Calculated properties

| Compound | Symmetry | System | Functional | Remark | Result |
|---|---|---|---|---|---|
| potassium tin lead fluoride (K2SnPbF6) | Pm | - | hybrid DFT (HSE06) | doubtful: it includes the strain energy of another functional's geometry | energy relative to the composition-weighted average of KSnF3 and KPbF3 in their P21/m forms 0.827 meV/atom |
| titanium nitride (Ti2N) | P-3m1 | - | DFT (r2SCAN) | without LO-TO splitting | highest phonon wavenumber at q = 0 (without LO–TO splitting) 571 1/cm |
| AuAgBaSiSe4 | C2 | - | hybrid DFT (HSE06) | - | energy relative to the composition-weighted average of BaAu2SiSe4 and BaAg2SiSe4 in their I222 forms 3.393 meV/atom; hole effective mass mh* harmonically averaged over directions 0.366 m_e |
| lithium copper sulfide (LiCuS) | P-6m2 | - | PET-OMat-S (machine-learned potential) | - | polycrystalline shear modulus in the Voigt-Reuss-Hill approximation 8.22 GPa; E_VRH 23.53 GPa; elastic stiffness c11 132.2 GPa; elastic stiffness c12 120.9 GPa; elastic stiffness c13 6.10 GPa; elastic stiffness c33 68.15 GPa |
| intermetallic Ca2CuZn6 | P-3m1 | - | DFT-PBEsol | - | B0 65 GPa |
| sodium platinum sulfide (NaPt2S3) | R-3m | on the lattice of NaPt2Se3 | hybrid DFT (HSE06) | - | average nearest-neighbor distance ⟨dNN⟩ 2.513 Å; mean bond length between the S site and its 3 nearest neighbours 2.383 Å |
| RbKNaRhH6 | P3m1 | - | DFT-PBEsol | - | B0 14 GPa |
| ZrNi2Cu | I-4m2 | - | EAM (force field) | - | B0 122 GPa |